Simulation summary

Formula & Space group & Case & Functional & Remark & Result \\
\hline
ScNbB3 & Cmcm & (0 0 1) surface plane, 6.2 Å film & r2SCAN+D3(BJ) & doubtful: it includes the strain energy of another functional's geometry & surface energy per unit area 3.72 J m⁻² \\
CaBiS2Br & C2/m & (1 1 0) surface plane, 7.7 Å film & rSCAN & - & EA 3.88 eV \\